rev-vdW-DF2 gives CH on N's site in free-standing monolayer h-BN a favoured charge state q for E_F in the middle of the gap of 0.00 e.